Calculated properties

formula; symmetry; theory; result
AcScGa2O6; R-3; r2SCAN; "nearest-neighbour Ga–O distance 1.92 Å; nearest-neighbour Sc–O distance 2.11 Å; nearest-neighbour Ac–O distance 2.52 Å"
monoclinic Ru2HgTlO8; C2/m; HSE06; "magnitude of the largest Ru magnetic moment within atomic spheres 0.55 μB; magnitude of the largest O magnetic moment within atomic spheres 0.21 μB"
VOCl; Pmmn; r2SCAN+U+rVV10; "mdh* 13 m_0; effective density of states in the valence band at room temperature 1.2e+21 cm⁻³; energy separation to the next valence band of the same spin 0.00 eV"
monoclinic GaFeKF6; C2/c; r2SCAN+U; "zz component of the K electric-field-gradient tensor in its principal axis system -1.31 ×10²¹ V/m²; K quadrupolar asymmetry parameter ηQ 0.19; magnitude of CQ(K) 1.91 MHz; highest NQR transition frequency for K 0.962 MHz; zz component of the Fe electric-field-gradient tensor in its principal axis system 18.8 ×10²¹ V/m²; Fe quadrupolar asymmetry parameter ηQ 0.43"
FePO4·H2O; C2/c; r2SCAN+U; "electron effective mass along the b axis 32 m_0; effective mass of electrons at an angle of 19° to the crystallographic c axis 40 m_0; effective mass of electrons at an angle of 19° to the normal of the (100) plane 47 m_0"
triclinic Nb2Cr3Mn3O16; P1; r2SCAN+U; "average QTAIM charge of Mn 1.99 e; average QTAIM charge of Cr 1.94 e; average QTAIM charge of Nb 2.87 e; average QTAIM charge of O -1.10 e"
monoclinic In5Cu2Ti4; P2/m; r2SCAN; "NN Cu–Cu separation 2.49 Å; nearest-neighbour Ti–Cu distance 2.60 Å; nearest-neighbour Cu–In distance 2.73 Å; NN In–In separation 2.94 Å"
tetragonal Ho9CSb5O4; P4/n; r2SCAN; "electron occupation of the 5p subshell per antimony atom 3.9; occupied Sb 5p band center relative to the Fermi level -2.27 eV; electron occupation of the 2p subshell per oxygen atom 4.9; occupied O 2p band center relative to the Fermi level -5.23 eV"
monoclinic AlInS2; C2/m; r2SCAN+rVV10; CBM effective mass 0.59 m_0
triclinic In2Ba2Sb2P; P-1; r2SCAN+rVV10; "N_5d(EF) of Ba in states/(eV·Ba atom) 0.11; N_5s(EF) of In in states/(eV·In atom) 0.078; N_5p(EF) of In in states/(eV·In atom) 0.17; N_5s(EF) of Sb in states/(eV·Sb atom) 0.035; N_5p(EF) of Sb in states/(eV·Sb atom) 0.30; N_3p(EF) of P in states/(eV·P atom) 0.073"
triclinic Mn3NaRb2F12; P-1; r2SCAN+U; "n-type DOS effective mass 6.9 m_0; Nc at room temperature 4.6e+20 cm⁻³; E(next same-spin CB) − E(lowest CB) 0.03 eV; spin splitting between the conduction band edges 1.89 eV; mh* 4.9 m_0; mdh* 5.2 m_0"
Sr3Pd2Sn9; Immm; r2SCAN; D(EF) with spin-orbit interaction 0.42 per eV per atom
V3Ni; Pm-3n; r2SCAN; "mean V Bader volume 11.4 Å^3; mean Ni Bader volume 15.8 Å^3"
AcMo3(BO3)4; R32; r2SCAN+U; energy separation to the next valence band of the same spin 0.00 eV
monoclinic AuBiF8; P2_1/m; r2SCAN+rVV10; "C11 52.1 GPa; C12 25.3 GPa; C13 29.6 GPa; C22 55.9 GPa; C23 34.2 GPa; C33 73.8 GPa"
tetragonal InIr4La2Ge3; P-4m2; r2SCAN; "mean La Bader volume 20.4 Å^3; mean Ir Bader volume 22.7 Å^3; mean In Bader volume 16.6 Å^3; mean Ge Bader volume 15.3 Å^3"
orthorhombic MnLaKTe3; Cmcm; r2SCAN+rVV10; "average QTAIM charge of K 0.82 e; average QTAIM charge of La 1.74 e; average QTAIM charge of Mn 0.87 e; average QTAIM charge of Te -1.14 e"
monoclinic InNa2KCl4; P2/m; HSE06; "computed Eg (direct) 3.84 eV; computed band gap in the presence of spin-orbit coupling 3.61 eV"
cubic HfCu3LiSe4; P-43m; r2SCAN; "n-type DOS effective mass 0.51 m_0; Nc at room temperature 9.1e+18 cm⁻³; energy difference between the first and second conduction bands 0.30 eV; mh* 1.1 m_0; mdh* 3.1 m_0; effective density of states in the valence band at room temperature 1.4e+20 cm⁻³"
hexagonal GaPt2Mg4Si; P-6m2; r2SCAN; "electron occupation of the 5d subshell per platinum atom 9.2; occupied Pt 5d band center relative to the Fermi level -4.26 eV; electron occupation of the 4s subshell per gallium atom 1.5; occupied Ga 4s band center relative to the Fermi level -7.01 eV; electron occupation of the 4p subshell per gallium atom 3.1; occupied Ga 4p band center relative to the Fermi level -3.35 eV"
monoclinic PtCu5Cl12; C2/m; r2SCAN+U+rVV10; "electron occupation of the 3d subshell per copper atom 9.6; occupied Cu 3d band centre relative to the VBM -3.27 eV; electron occupation of the 5d subshell per platinum atom 8.0; occupied Pt 5d band centre relative to the VBM -4.99 eV; electron occupation of the 3p subshell per chlorine atom 5.4; occupied Cl 3p band centre relative to the VBM -3.71 eV"
Sr2Bi4Sb; Fmmm; r2SCAN+rVV10; "width of the hyperbolic region 0.00 eV; average interband dielectric loss factor ε″ over the 800–2500 nm band 42"
Fr3Pu2Cl8; P-1; r2SCAN+U; "mean Fr Bader volume 44.5 Å^3; mean Pu Bader volume 22.9 Å^3; mean Cl Bader volume 36.7 Å^3"
monoclinic C12H15NO2; P2_1; HSE06; "computed Eg (direct) 5.28 eV; computed band gap in the presence of spin-orbit coupling 5.28 eV"